DFT results

Q: What does one-shot HSE06 on r2SCAN+rVV10 orbitals and geometries give for an unsupported 6-cation-layer Hf0.5Zr0.5O2 (101) slab cleaved from the tetragonal P42/nmc phase (Miller indices for a 3.6 × 3.6 × 5.2 Å cell, alternate Hf and Zr planes, bare, 2 Dy_Hf and 1 V_O per 45 Å² of cell area, dopants placed mid-slab) (remark: not checked against measurements; the doped film is only metastable; includes a rearrangement of a face)?
A: The solution energy (taking up bixbyite Dy2O3 and giving off monoclinic HfO2) is -0.247 eV per Dy.